Simulation summary

When Ba4Pd in Pm-3m is calculated with HISS, the lowest q = 0 optical phonon frequency ν<sub>opt</sub> (minus sign if imaginary) is 43.30 cm-1. We ran DFT (r2SCAN) on ScCsH2P2O8 in P21/c, monoclinic (+1.5% uniaxial strain along [100]) and found that its lowest q = 0 optical phonon frequency ν<sub>opt</sub> (minus sign if imaginary) is 36.39 cm-1, its mean electronic dielectric constant ε<sub>∞</sub> is 2.715 and its directionally averaged long-wavelength refractive index is 1.648. When Zn2Si2P3Bi in C2 is calculated with PET-OMat-S (machine-learned potential), the lowest q = 0 optical phonon frequency ν<sub>opt</sub> (minus sign if imaginary) is 73.32 cm-1. We ran DFT (r2SCAN) on Lu<sub>3</sub>NbO<sub>7</sub> in No. 63 and found that its lowest q = 0 optical phonon frequency ν<sub>opt</sub> (minus sign if imaginary) is -91.43 cm-1, its mean electronic dielectric constant ε<sub>∞</sub> is 4.679 and its directionally averaged long-wavelength refractive index is 2.163. We ran DFT-PBEsol on Sc<sub>2</sub>V<sub>3</sub>Rh in No. 166 and found that its lowest q = 0 optical phonon frequency ν<sub>opt</sub> (minus sign if imaginary) is 103.9 cm-1. When La<sub>2</sub>Ir<sub>3</sub>PdSi<sub>4</sub> in No. 115 is calculated with DFT (r2SCAN), the lowest q = 0 optical phonon frequency ν<sub>opt</sub> (minus sign if imaginary) is 74.63 cm-1. When Ca<sub>2</sub>CrSbO<sub>6</sub> in No. 12 is calculated with MACE-MPA-0+D3(BJ) (machine-learned potential), the lowest q = 0 optical phonon frequency ν<sub>opt</sub> (minus sign if imaginary) is 91.57 cm-1. When NiAgAs in No. 216 is calculated with DFT-PBEsol, the lowest q = 0 optical phonon frequency ν<sub>opt</sub> (minus sign if imaginary) is 147.6 cm-1. When Sc<sub>2</sub>PdCu<sub>2</sub> in No. 139 is calculated with DFT-PBEsol, the lowest q = 0 optical phonon frequency ν<sub>opt</sub> (minus sign if imaginary) is 114.7 cm-1. When CrOs3 in Pmmn is calculated with DFT (r2SCAN), the lowest q = 0 optical phonon frequency ν<sub>opt</sub> (minus sign if imaginary) is 116.5 cm-1. When Zr<sub>3</sub>Rh<sub>4</sub>Ni in No. 123 is calculated with PET-OMat-S (machine-learned potential), the lowest q = 0 optical phonon frequency ν<sub>opt</sub> (minus sign if imaginary) is 60.87 cm-1. When a sheet of HfZrS2Te2 (+1% uniaxial strain in its plane, at right angles to a shortest lattice vector) is calculated with CHGNet 0.3.0 (machine-learned potential), the lowest q = 0 optical phonon frequency ν<sub>opt</sub> (minus sign if imaginary) is -27.93 cm-1. We ran DFT-PBEsol on GeSiO4 in I41md (+3% biaxial strain in the (001) plane, other dimensions held) and found that its lowest q = 0 optical phonon frequency ν<sub>opt</sub> (minus sign if imaginary) is 187.5 cm-1, its mean electronic dielectric constant ε<sub>∞</sub> is 4.051, its directionally averaged long-wavelength refractive index is 2.013 and its optical birefringence (extraordinary minus ordinary) is 0.059. We ran DFT-PBEsol on RuCuCo<sub>2</sub>Al<sub>4</sub> in No. 139 and found that its lowest q = 0 optical phonon frequency ν<sub>opt</sub> (minus sign if imaginary) is 148.1 cm-1. We ran hybrid DFT (HSE06) on NbMoGa<sub>6</sub> in No. 123 and found that its lowest q = 0 optical phonon frequency ν<sub>opt</sub> (minus sign if imaginary) is 92.94 cm-1. When BeFeSi in No. 107 is calculated with SevenNet-l3i5+D3(BJ) (machine-learned potential), the lowest q = 0 optical phonon frequency ν<sub>opt</sub> (minus sign if imaginary) is 271.5 cm-1. We ran rVV10 on C6H14Fe2N4O4Se2 in P-1 and found that its lowest q = 0 optical phonon frequency ν<sub>opt</sub> (minus sign if imaginary) is 42.35 cm-1. We ran PET-MAD-S 1.6+D3(BJ) (machine-learned potential) on Hf<sub>2</sub>Pt<sub>2</sub>S<sub>3</sub>Se<sub>5</sub> in No. 156 and found that its lowest q = 0 optical phonon frequency ν<sub>opt</sub> (minus sign if imaginary) is 17.65 cm-1. When Hf<sub>7</sub>W<sub>6</sub>O<sub>30</sub> in No. 143 is calculated with DFT (r2SCAN), the lowest q = 0 optical phonon frequency ν<sub>opt</sub> (minus sign if imaginary) is 42.68 cm-1. We ran PET-OMat-S (machine-learned potential) on MnCo<sub>2</sub>Fe<sub>9</sub> in No. 123 and found that its lowest q = 0 optical phonon frequency ν<sub>opt</sub> (minus sign if imaginary) is 120.9 cm-1. When ScPt2Ga7 in I4/mmm is calculated with SevenNet-0 (machine-learned potential), the lowest q = 0 optical phonon frequency ν<sub>opt</sub> (minus sign if imaginary) is 41.55 cm-1. We ran PET-MAD-S 1.6 (machine-learned potential) on CuIn<sub>3</sub>As<sub>2</sub>S<sub>2</sub> in No. 115 and found that its lowest q = 0 optical phonon frequency ν<sub>opt</sub> (minus sign if imaginary) is 50.34 cm-1. We ran DFT-PBEsol on C15 ZrCo<sub>2</sub> in No. 227 (+1% biaxial strain in the (001) plane) and found that its lowest q = 0 optical phonon frequency ν<sub>opt</sub> (minus sign if imaginary) is 103.4 cm-1. We ran PET-OMat-S (machine-learned potential) on V<sub>4</sub>Rh<sub>4</sub>As<sub>3</sub>P in No. 6 and found that its lowest q = 0 optical phonon frequency ν<sub>opt</sub> (minus sign if imaginary) is 91.27 cm-1. When Hg<sub>5</sub>STe<sub>4</sub> in No. 44 is calculated with PET-OMat-S+D3(BJ) (machine-learned potential), the lowest q = 0 optical phonon frequency ν<sub>opt</sub> (minus sign if imaginary) is 12.48 cm-1. In experiments on La2Si2O7 (phase not stated), the refractive index is 1.762 (at 589 nm, greatest principal value). When La2Si2O7 in P21 is calculated with DFT-PBEsol, the lowest q = 0 optical phonon frequency ν<sub>opt</sub> (minus sign if imaginary) is 42.09 cm-1, the mean electronic dielectric constant ε<sub>∞</sub> is 4.353 and the directionally averaged long-wavelength refractive index is 2.086. We ran DFT-PBEsol on AlB2-type VB2 in P6/mmm (-2.4% biaxial strain in the (0001) plane, other dimensions held) and found that its lowest q = 0 optical phonon frequency ν<sub>opt</sub> (minus sign if imaginary) is 520.2 cm-1. We ran PET-OMat-S (machine-learned potential) on GdCoIn<sub>5</sub> in No. 123 and found that its lowest q = 0 optical phonon frequency ν<sub>opt</sub> (minus sign if imaginary) is 64.17 cm-1. We ran SevenNet-0 (machine-learned potential) on Co<sub>7</sub>Au in No. 225 and found that its lowest q = 0 optical phonon frequency ν<sub>opt</sub> (minus sign if imaginary) is 65.49 cm-1. We ran rVV10 on VSn<sub>4</sub>S<sub>6</sub>Se<sub>4</sub> in No. 156 and found that its lowest q = 0 optical phonon frequency ν<sub>opt</sub> (minus sign if imaginary) is -109.5 cm-1. We ran DFT (r2SCAN) on gamma-TiAl in No. 123 (+1.5% uniaxial strain along [110]) and found that its lowest q = 0 optical phonon frequency ν<sub>opt</sub> (minus sign if imaginary) is 272.9 cm-1. When Mo<sub>2</sub>NiCo in No. 123 is calculated with MACE-MPA-0 (machine-learned potential), the lowest q = 0 optical phonon frequency ν<sub>opt</sub> (minus sign if imaginary) is 120.3 cm-1.